At the DFT (r2SCAN) level, a (10-12) slab of TmHfN2 (thulium hafnium nitride) (space group #194) shows a surface energy of 1.95 J/m2.
At the DFT (r2SCAN) level, the (01-13) surface of LaZr2CN2 (space group P-3m1) shows a surface energy of 1.38 J/m2.
According to DFT (r2SCAN), KZr8N4Te8 (space group R-3m) has a volume of 25.5 Å³/atom.
According to DFT (r2SCAN), a (111) slab of Sr2HfO4 (strontium hafnium oxide) (space group #55) has a surface energy of 0.88 J/m2.
At the DFT (r2SCAN) level, CaGd3Tb4N8 (calcium gadolinium terbium nitride) (space group #65) shows a density of 8.66 g/cm³, an energy above competing phases of 27 meV/atom and a states at Fermi level of 0.21 per eV per atom.
According to DFT (r2SCAN), the Y-Ni compound YNi3 (space group #115) has a bulk modulus of 138 GPa.
At the r²SCAN+rVV10 level, Cs2NaAl2AsSe3 (space group #62) shows a formation energy of -1.17 eV/atom.
According to derived from the study of a defect (r²SCAN, against HSE06's band edges), and from the study of self-trapping (r²SCAN, with the carrier's self-interaction removed), the H_i defect in Pb4Zr3TiO12 (PZT 75/25) (space group #107) has a cost of replacing a hole by a proton of -1.22 eV.
According to r²SCAN+rVV10, Pb2TiS4 (lead titanium sulfide) (space group #55) has a magnetic moment of 0.00 μB/atom.
At the DFT (r2SCAN) level, AgCo2O4 (silver cobalt oxide) (space group #10) shows a bulk modulus of 115 GPa.
At the hybrid DFT (HSE06) level, HfZrRu4Si2 (hafnium zirconium ruthenium silicide) (space group #123) shows a calculated band gap of 0.89 eV.
At the hybrid DFT (HSE06) level, Na3Li8CuAl12O24 (space group #166) shows a formation energy of -2.73 eV/atom.
At the r²SCAN+rVV10 level, Ba2Ge2BN (space group Ama2) shows an elongation of the equilibrium shape of 1.27, a flatness of the equilibrium shape of 4.21, a share of the equilibrium shape on its main form of face of 70 %, a mean surface energy of the equilibrium shape of 0.43 J/m², a formation energy of a 5 nm particle of -0.815 eV per atom and a sphericity of the equilibrium shape of 0.63.
At the DFT-PBEsol level, a (1-10) slab of V5Se8 (vanadium selenide) (space group #2) shows a surface energy of 0.56 J/m2.
According to hybrid DFT (HSE06), Cs6Rb8Si4Te3F24 (space group #166) has a calculated band gap of 2.94 eV.
At the DFT (r2SCAN) level, a (11-22) slab of Ca4ThGe3 (calcium thorium germanide) (space group #162) shows a work function of 3.21 eV.
At the DFT-PBEsol level, a (112) slab of Ta-Re compound Ta3Re2 (space group #139) shows a work function of 4.15 eV.
At the DFT (r2SCAN) level, a (221) slab of Lu2NiGe6 (lutetium nickel germanide) (space group #12) (without spin polarization) shows a surface energy of 1.16 J/m2.
According to DFT (r2SCAN), GeSi3C4 (space group #121) has a magnetic moment of 0.00 μB/atom.
At the DFT (r2SCAN) level, a (100) slab of Pd-Sn compound Pd4Sn (space group #87) shows a surface energy of 1.57 J/m2.
At the DFT (r2SCAN) level, LiAlGe2N4 (space group #7) shows a bulk modulus of 163 GPa.
At the DFT (r2SCAN) level, Mn3Fe2Si3 (manganese iron silicide) (space group #193) shows a bulk modulus of 161 GPa.
At the DFT (r2SCAN) level, the (001) surface of Mg7PtV16O48 (space group P-1) shows an ionization potential of 6.41 eV.
According to DFT (r2SCAN), a (013) slab of Y2AlN3 (yttrium aluminum nitride) (space group #62) has an ionization potential of 3.88 eV.
According to DFT (r2SCAN), BaCuSi (space group P63/mmc) has a volume of 25.1 Å³/atom.
According to vdW-DF-cx, Bi2Se2S (space group #62) has a density of 7.59 g/cm³ and an energy above competing phases of 17 meV/atom.
At the DFT (r2SCAN) level, Mg4Co7P6 (space group Im-3m) shows a magnetic moment of 0.00 μB/atom.
At the DFT (r2SCAN) level, the Rb-Ba-Au compound Rb2BaAu4 (space group #166) shows a magnetic moment of 0.00 μB/atom.
According to DFT (r2SCAN), SnGe2 (tin germanide) (space group #74) has a magnetic moment of 0.00 μB/atom.
At the DFT (r2SCAN) level, a (102) slab of Cd4TeSe3 (space group #121) shows a surface energy of 0.33 J/m2.
According to DFT (r2SCAN), a (001) slab of NiCu11Ge3Sb (space group #11) (remark: on the NiCuGeSb side of (001), with the saddle 0.05 eV below the gas) has a barrier to splitting gaseous H2 in r2SCAN of 0 eV.
At the r²SCAN+rVV10 level, a (210) slab of NaLi3TiTeSe3 (space group #19) (remark: perhaps lowered by a distortion) shows a surface energy of 0.35 J/m2.